First-principles data

| formula | symmetry | case | theory | remark | result |
|---|---|---|---|---|---|
| boron-doped wurtzite AlN (16.7% of cation sites) with dopants filling consecutive basal planes in turn | - | σ = 0, Al40B8N48 cell, uniform +P → layered hexagonal → −P switching | r2SCAN | the same calculation in r2SCAN+rVV10 missed its lab check; real films switch at far lower fields | intrinsic coercive field from the maximum slope of the switching path, forward 38.2 MV/cm; intrinsic switching field from the maximum slope of the energy path, backward 38.5 MV/cm |
| Si(001)-(2×1):Cl with rebonded SB steps | - | reaction H2(g) + Cl* → H* + HCl(g) (exchange with a surface group; the two bonds swap partners) at a surface Si atom that is rebonded to a step, periodic surface cell, 4.73 nm² | RPBE//r2SCAN+rVV10 | not checked against measurements | adsorption energy prior to reaction, negative for binding 0.13 eV; E(separated products) − E(separated reactants) 0.53 eV; ΔE_rxn from the separated reactants to the adsorbed products, prior to desorption 1.23 eV |
| Cu adatom on the Al-terminated (11-1) surface of C2/m CuAl | - | reconstructed within the 1×1 surface cell to the lowest energy found, bulk cell angle β = 125° | r2SCAN | not checked against measurements; another, rearranged cut of this plane is lower; this form of the face wouldn't be stable in equilibrium | Vineyard hopping prefactor ν, [1-10] direction 4.4 THz; abs(ν‡), imaginary mode at the transition state, along [1-10] 1.6 THz |
| gas-phase reaction Zr(NMe2)4(PH3) → Zr(NMe2)4 + PH3 | - | - | PBE0-D3(BJ) | - | r(Zr-P), leaving ligand, reactant geometry 3.021 Å; Σ(Wiberg-Mayer bond orders) to the leaving ligand 0.21; relaxed force constant of the bond that breaks 20 N/m; q_Bader(leaving ligand) in the reactant 0.01 e; electronic dissociation energy to unrelaxed fragments 43 kJ mol⁻¹ |
| Ga- and V-codoped o-Hf0.5Zr0.5O2 (Pca2₁), Ga at 9.38% and V at 9.38% of the cation sublattice | - | unstressed, disorder represented by a single Hf13Zr13Ga3V3O64 quasirandom cell | r2SCAN+rVV10 | - | mean BEC of Ga 3.50 e; mean BEC of Hf 5.34 e; mean BEC of Zr 5.37 e; mean BEC of V 5.49 e; mean BEC of O -2.60 e |
| 4H-carborundum | - | Cd dopant on a Si site, 4H structure, h site of the Si sublattice, defect charge -2, 1 × 10^20 defects per cm³, scattering by free carriers omitted, mean over directions | r2SCAN + T-matrix and Boltzmann transport | this method missed its lab check on dopants that give free carriers | lattice thermal conductivity κL at 300 K in the mass-only approximation for defect scattering 174 W/m·K |
| SiH3(NiPr2) adsorbed on fluorinated β-Ga2O3(010), with 2.9 terminal F and 8.7 bridging F per nm² | - | coverage 0.73 per nm², reacted: split into SiC6H16N (on F) and H (on Ga), 1 Si-H bond opened | HSE06-D3//r2SCAN+rVV10 | not checked against measurements; the surface is metastable, as it has a lower form; other products may be lower | adsorption energy of the reacted state relative to the gas-phase molecule (negative if exothermic) -2.03 eV |
| O-site N dopant in low-density a-InGaZnO4 (4.75 g/cc) | - | threefold O site in the pristine host, with Ga at 1.80 Å and Zn at 1.91 and 2.10 Å | HSE06 (relaxed in HSE06) | a learned potential made the glass; not checked against measurements, and a related check on crystals missed; one site in one model | O vacancy filling energy relative to ½N2 (q = 0 empty, q = -1 filled, EF at the CBM, negative if exothermic) 0.66 eV; O vacancy filling energy relative to ½N2 (q = +2 empty, q = -1 filled, EF at the CBM, negative if exothermic) -1.44 eV |
| amorphous 2:1:2 indium-gallium-zinc oxide | - | O atom (bonded to 2 In and 1 Ga; 3.42 Å from the defect) at an O vacancy holding one H (charge +1; as H on metal; the missing O was bonded to 1 In, 1 Ga and 1 Zn; nearest metals Ga at 1.8 Å, Zn at 1.9 Å, In at 2.2 Å, In at 3.5 Å and Ga at 3.5 Å) | LAK on r2SCAN geometries | such values missed their lab check; a learned potential made the glass | ¹⁷O quadrupole coupling constant (C_Q) 5.22 MHz |
| low-k organosilicate glass (SiCOH) with a 2:3 CH3:Si ratio (Si27C18O45H54 supercell) | - | one Xe atom, in the limiting constriction of one cell, whose centre lies 1.54 Å from the nearest atom of the undistorted network, shortest contact 2.90 Å for Xe···H | r2SCAN+rVV10 | not checked against measurements; the glass is a bond-switching model | permeation energy barrier ΔE_perm (top of the easiest pathway through the glass, with the free gas as zero) 0.92 eV; diffusion activation energy ED (maximum along the most favourable pathway through the glass, measured from the most stable site) 0.98 eV; ΔE_ZPE for the barrier to permeation 0.01 eV |
| RuAl | Pm-3m | antisite disorder, long-range order parameter 0.00, where 1 is ordered and 0 random, atoms at rest, averaged over directions | PBEsol + Kubo-Greenwood | not checked against measurements; run without spin, though such a defect may be magnetic; a cell changed shape, which a film might not allow | ρ0 183 uOhm cm |
| fluorine-terminated (0001) surface of α-quartz SiO2 (9.7 F atoms per nm²) | - | etch step (*O)2SiF2 + FNO(g) → (*O)SiF3 + *ONO (FNO breaking the Si-O back bond), supercell cross-section 1.44 nm² | r2SCAN+rVV10 | one edge is a state of the slab's back | pre-reaction highest occupied energy level of the slab with respect to vacuum -9.36 eV; pre-reaction lowest unoccupied energy level of the slab with respect to vacuum -2.79 eV |
| alpha-platinic iodide | - | - | r2SCAN+rVV10//rev-vdW-DF2 | not checked against measurements | harmonic-phonon reaction free energy for formation from solid Pt and I2 gas (200 °C, 1 bar) -0.163 eV atom⁻¹; harmonic-phonon reaction free energy for formation from solid Pt and I2 gas (300 °C, 1 bar) -0.100 eV atom⁻¹; harmonic-phonon reaction free energy for formation from solid Pt and I2 gas (400 °C, 1 bar) -0.038 eV atom⁻¹ |
| amorphous oxide of Ga and Zn in the atomic ratio 1:2 | - | Zn atom (bonded to 4 O at 1.91 to 2.08 Å), pristine, quenched model 1 | HSE06 on r2SCAN geometries | such values missed their lab check; a learned potential made the glass | zinc-67 quadrupolar coupling C_Q 16.4 MHz |
| NiCl2(10-14) surface | - | reaction Ni(DME)* + 2 Cl* → Ni vacancy + NiCl2(DME)(g) (DME = 1,2-dimethoxyethane) at a top Ni atom (originally bonded to 5 Cl), 1.44 nm^2 surface supercell | ωB97M-V//r2SCAN+rVV10 | not checked against measurements | ΔE_des of the etch product 3.30 eV |
| pseudomorphic Re on bare MgO(100) | - | - | rev-vdW-DF2 | the same calculation in r2SCAN+rVV10 missed its lab check on wetting | energy cost per film atom of growing monolayer 1 from strain-free bulk metal (negative when wetting is favoured) 4.01 eV; ΔEf (ML 2) per atom vs. unstrained bulk metal -1.47 eV; ΔEf (ML 3) per atom vs. unstrained bulk metal 1.10 eV; Δγ = (EML/sub − E_sub − N E_bulk)/A 7.30 J/m2; average energy per atom to desorb the whole first monolayer as free atoms 4.07 eV |